DFT results

r²SCAN ΔSCF on r²SCAN+rVV10 geometries predicts that a surface Zn atom (bonded to 3 O, and to O of the adsorbate; 1.0 Å below the adsorbate-free surface's top heavy atom) beside reacted CO2 (turned into CHO3 (with OH from the slab, on In and Zn)) on amorphous InGaZnO4 with 6.9 OH per nm² (coverage 0.86 per nm²) (remark: its lab check passed, but had no case like this; one small patch, and a learned potential made the glass; the surface is metastable, as it has a lower form; other products may be lower) has a Zn 2p3/2 binding energy shift relative to the substrate peak of 0.91 eV, a Zn 2p3/2 initial-state shift vs. the substrate line of 0.49 eV and a screening component of the substrate-referenced zinc 2p3/2 binding-energy shift of 0.42 eV.

r²SCAN ΔSCF on r²SCAN+rVV10 geometries predicts that a Zn atom (in C2H5Zn; bonded to C, and to 3 O of the surface) of reacted ZnEt2 (split into C2H5Zn (on O) and C2H5 (on Al)) on bare α-Al2O3(0001) (coverage 0.73 per nm²) (remark: not checked against measurements; other products may be lower) has a core-level Zn 2p3/2 binding-energy shift (relative to Zn bonded to 2 C in gaseous ZnEt2) of -1.73 eV, an initial-state part of the Zn 2p3/2 shift (relative to Zn bonded to 2 C in gaseous ZnEt2) of -1.00 eV and a final-state (screening) part of the Zn 2p3/2 shift (relative to Zn bonded to 2 C in gaseous ZnEt2) of -0.73 eV.

HSE06 ΔSCF on r²SCAN+rVV10 geometries gives a surface Zn atom (bonded to 3 O, and to O of the adsorbate; 1.4 Å below the adsorbate-free surface's top heavy atom; one of 3 alike) beside the adsorbed product of the step OH* + MeSO3H → O3SMe* + H2O on hydroxylated wurtzite ZnO(0001), with 5.6 bridging OH per nm² (coverage 0.92 per nm²) (remark: its lab check passed, but had no case like this; the slab has an unscreened polarization field; the slab's own field lowers the top's lines by roughly 0.2 eV against the substrate's; the product may have lower forms) a Zn 2p3/2 binding energy shift relative to the substrate peak of 0.74 eV.